a-In-Ga-O (cation ratio In:Ga = 1:1), In atom (bonded to 6 O at 2.10 to 2.40 Å), quenched structure 7, no defects; HSE06 on r2SCAN geometries (remark: such values missed their lab check, which had only other elements; a learned potential made the glass); ¹¹⁵In quadrupole coupling C_Q (eQV_zz/h): -151 MHz
a-In-Ga-O (cation ratio In:Ga = 2:1), In atom (with a share of the trapped electrons; neighbours O at 2.15, 2.21, 2.34 and 2.45 Å; nearest metal Ga at 3.07 Å; 3.48 Å from the defect) at an O vacancy holding one H (charge -1; as H on metal; the missing O was bonded to 2 In and 1 Ga; nearest metals Ga at 1.8 Å, In at 2.0 Å, In at 2.4 Å, In at 3.4 Å and In at 3.5 Å); HSE06 on r2SCAN geometries (remark: such values missed their lab check, which had only other elements; a learned potential made the glass; it may ionize in a larger cell; metals trap two of the electrons, and in HSE06 such forms are almost never as stable as charge +1; includes a lasting rearrangement of the glass); ¹¹⁵In quadrupole coupling C_Q (eQV_zz/h): 264 MHz; electric-field-gradient (EFG) asymmetry η: 0.60